First-principles data

Ga3NiRh2 in P4/mmm, zinc dopant on a gallium site (ZnGa) (14-fold site), 1 out of 12 | r2SCAN+rVV10 | substitution energy E_sub: 0.0 eV
ZnHgSeTe in P-4m2, gold dopant on a zinc site (AuZn) (next to 4 Se), 1 out of 8 | r2SCAN meta-GGA | substitution energy E_sub: 2.1 eV